Computed values

We ran LAK ΔSCF on r2SCAN geometries on an O atom (neighbours Ga at 1.93 Å (which has 3 O), Zn at 1.98 Å (4 O), Zn at 2.02 Å (4 O), Zn at 2.05 Å (4 O); 3.9 Å from the defect) at an O vacancy holding one H (charge -1; as H on metal; the missing O was bonded to 1 Ga and 3 Zn; nearest metals Ga at 1.8 Å, Zn at 2.0 Å, Zn at 2.0 Å, Zn at 2.6 Å and In at 3.3 Å) in a-In–Ga–Zn–O with cation ratio In:Ga:Zn = 1:3:6 (remark: not checked against measurements; a learned potential made the glass; it may ionize in a larger cell; metals trap two of the electrons, and in HSE06 such forms are almost never as stable as charge +1; without the cell's charged background, about 0.2 eV higher per unit of positive charge) and found that its O 1s BE shift vs. mean O BE of the defect-free film is -0.34 eV. When an O atom (neighbours In at 2.00 Å (which has 4 O), In at 2.08 Å (5 O), In at 2.11 Å (5 O)) in amorphous In-Zn mixed oxide with a molar In-to-Zn ratio of 2:1 (defect-free, quenched sample 7) is calculated with HSE06 ΔSCF on r2SCAN geometries (remark: not checked against measurements; a learned potential made the glass), the O 1s BE shift vs. mean O BE of the defect-free film is 0.06 eV. When an O atom (neighbours In at 2.11 Å (which has 5 O), In at 2.17 Å (5 O), In at 2.17 Å (6 O), In at 2.18 Å (6 O)) in amorphous In-Ga-Zn oxide (In:Ga:Zn = 10:1:1) (defect-free, quenched sample 6) is calculated with r2SCAN ΔSCF (remark: not checked against measurements; a learned potential made the glass), the O 1s BE shift vs. mean O BE of the defect-free film is 0.31 eV. We ran PBEsol ΔSCF on HSE06 geometries on an O atom (bonded to 2 Si at 1.62 Å with an angle of 124°; 3.3 Å from the defect's centre; 5.0 Å into the amorphous SiO2 from the other interface) at an O vacancy (charge 0; 5.2 Å into the amorphous SiO2 from the interface) in a stack of SiO2 on Si(001) (model 2) (remark: atoms' shifts narrowly missed their lab check; one small model of the interface) and found that its O 1s CLS vs. the same atom with the defect absent is 0.05 eV, its O 1s initial-state shift referenced to the same atom without the defect is 0.10 eV and its O 1s ΔBE, final-state part (with defect minus without, same atom) is -0.05 eV. When an O atom (bonded to 3 Hf at 2.10 to 2.45 Å and 1 La at 2.29 Å; bonded to the added La; 3.2 Å into the monoclinic HfO2(010) from the electrode's outer plane) at La on Ti's site (1.0 Å outside the electrode's outer plane) in a stack of monoclinic HfO2(010) sandwiched between TiN(001) electrodes is calculated with LAK ΔSCF on r2SCAN geometries (remark: atoms' shifts narrowly missed their lab check; one small model of the interface; the stack has a lower, rebuilt form; includes a wider rearrangement of the stack; the shift's zero is unsure by a few tenths of an eV), the O 1s core-level binding-energy shift ΔEB from the mean peak position 3 to 5.5 Å from the metal in monoclinic HfO2(010) with the defect absent is -0.60 eV. When an O atom (neighbours Ga at 1.85 Å (which has 4 O), In at 2.10 Å (4 O), In at 2.49 Å (6 O)) in a-In–Ga–Zn–O with cation ratio In:Ga:Zn = 4:1:1 (defect-free, quenched sample 7) is calculated with HSE06 ΔSCF on r2SCAN geometries (remark: not checked against measurements; a learned potential made the glass), the O 1s BE shift vs. mean O BE of the defect-free film is 0.15 eV. We ran HSE06 ΔSCF on r2SCAN+rVV10 geometries on an O atom (in Cl2MoO2; bonded to Mo, and to Si of the surface) of reacted MoO2Cl2 (turned into Cl3MoO2 (with Cl from the slab, on Si)) on Si0.5Ge0.5(100)-(2×1), with one Cl on each dimer atom (coverage 0.82 per nm²) (remark: not checked against measurements; one random arrangement of the alloy; other products may be lower; less sure, as electrons probably drifted into a level that the hole pulls down) and found that its O 1s binding energy minus that of O bonded to Mo in gaseous MoO2Cl2 is -1.61 eV. We ran r2SCAN ΔSCF on an O atom (neighbours Ga at 1.88 Å (which has 5 O), Ga at 1.91 Å (6 O), Ga at 1.93 Å (4 O), Ga at 2.32 Å (5 O); 2.46 Å from the defect) at interstitial H (charge -1; as H on metal; nearest metals Ga at 1.6 Å, Ga at 2.8 Å, Ga at 2.9 Å, Ga at 3.0 Å and Ga at 3.2 Å) in non-crystalline Ga2O3 (remark: not checked against measurements; a learned potential made the glass; usually not the lowest form at this charge; without the cell's charged background, about 0.2 eV higher per unit of positive charge) and found that its O 1s BE shift vs. mean O BE of the defect-free film is 0.05 eV. We ran PBEsol ΔSCF on HSE06 geometries on an O atom (bonded to 3 Hf at 2.03 to 2.17 Å; 5.2 Å from the defect's centre; 1.1 Å into the amorphous HfO2 from the SiO2/HfO2 interface nearest the channel's upper face) at an O vacancy (charge 0; 0.1 Å into the amorphous SiO2 from the SiO2/HfO2 interface nearest the channel's upper face) in a stack of HfO2/SiO2 (IL)/Si(001) (remark: atoms' shifts narrowly missed their lab check; one small model of the interface; without the defect, a final state kept from drawing electrons into an empty level; a final state kept from drawing electrons into an empty level) and found that its O 1s CLS vs. the same atom with the defect absent is 0.03 eV, its O 1s initial-state shift referenced to the same atom without the defect is 0.03 eV and its O 1s ΔBE, final-state part (with defect minus without, same atom) is 0.00 eV. We ran r2SCAN ΔSCF on the O atom (of those within 4 Å) whose 1s level changes most at an O vacancy (charge +2) in non-crystalline InGaZnO4 (remark: not checked against measurements; a learned potential made the glass; without the cell's charged background, about 0.2 eV higher per unit of positive charge; some sites include a lasting rearrangement of the glass) and found that its mean O 1s core-level binding-energy shift over the 3 sites bonded to 3 In (relative to the O mean in the defect-free film) is 0.09 eV, its average O 1s BE shift for the 7 sites with 1 In and 2 Ga nearest neighbors (vs. the O mean in the defect-free film) is 0.48 eV, its mean shift in O 1s core-electron binding energy (ΔCEBE) across the 8 sites whose first coordination shell is 1 In, 1 Ga and 1 Zn, measured from the O average in the defect-free film is 0.25 eV and its mean shift in O 1s core-electron binding energy (ΔCEBE) across the 11 sites whose first coordination shell is 1 In, 1 Ga and 2 Zn, measured from the O average in the defect-free film is 0.61 eV. When an O atom (of a hydroxyl; neighbours Ga at 1.91 Å (which has 4 O), In at 2.25 Å (5 O), Zn at 2.45 Å (5 O); H at 0.982 Å; 0.98 Å from the defect) at interstitial H (charge +1; as a hydroxyl; nearest metals Ga at 2.5 Å, In at 2.7 Å, In at 2.9 Å, Zn at 3.1 Å and Ga at 3.1 Å) in a-In–Ga–Zn–O with cation ratio In:Ga:Zn = 2:3:1 is calculated with LAK ΔSCF on r2SCAN geometries (remark: a learned potential made the glass; without the cell's charged background, about 0.2 eV higher per unit of positive charge), the O 1s BE shift vs. mean O BE of the defect-free film is 1.08 eV. We ran HSE06 ΔSCF on an O atom (bonded to 2 Al at 1.76 to 1.78 Å and 1 Ga at 2.22 Å; 4.6 Å from the defect's centre; 1.0 Å into the amorphous Al2O3 from the interface) at an O vacancy (charge 0; 0.8 Å into the β-Ga2O3 from the interface) in a stack of a-Al2O3/β-Ga2O3(-201) (remark: atoms' shifts narrowly missed their lab check; one small model of the interface; the glass has partly ordered) and found that its O 1s CLS vs. the same atom with the defect absent is 0.01 eV.